Calculated properties

According to r2SCAN, LiAgRe2O8 (#82) has a magnetic moment per atom of 0.00 μ_B/atom.
At the r2SCAN level, Mn4Ir5Pd3 (#99) shows a magnetic moment per atom of 0.00 μ_B/atom.
At the r2SCAN level, KZr2Au3Ga3 (#187) shows a magnetic moment per atom of 0.00 μ_B/atom.
At the r2SCAN level, CaTe2O7 (#19) shows a magnetic moment per atom of 0.00 μ_B/atom.
At the r2SCAN+rVV10 level, Na2In2SiSe6 (#9) shows a magnetic moment per atom of 0.00 μ_B/atom.
According to PBEsol, TiTaAl2 (#139) has a magnetic moment per atom of 0.00 μ_B/atom.
At the r2SCAN level, zirconium dialuminide (ZrAl2) (#65) shows a magnetic moment per atom of 0.00 μ_B/atom.
According to r2SCAN, Sr7Ag24AuF48 (Cmm2) (remark: the magnetic order is undecided) has a magnetic moment per atom of 0.09 μ_B/atom.
According to r2SCAN+rVV10, BiHf3Si3BO16 (#115) has a magnetic moment per atom of 0.00 μ_B/atom.
According to r2SCAN, ordered Ba0.2Sr0.8O (#160) has a magnetic moment per atom of 0.00 μ_B/atom.
At the r2SCAN level, Cs7LiGe8 (Pa-3) shows a magnetic moment per atom of 0.00 μ_B/atom.
According to r2SCAN+rVV10, W4NiSi8P16 (#160) has a magnetic moment per atom of 0.00 μ_B/atom.
According to r2SCANh, Zr22TaNbO24N16 (#6) has a magnetic moment per atom of 0.00 μ_B/atom.
According to r2SCAN+rVV10, AsO2F (#9) has a magnetic moment per atom of 0.00 μ_B/atom.
According to r2SCAN, Sc2Fe2I (P63/mmc) has a magnetic moment per atom of 0.00 μ_B/atom.
According to r2SCAN, Zr2CO (#166) has a magnetic moment per atom of 0.00 μ_B/atom.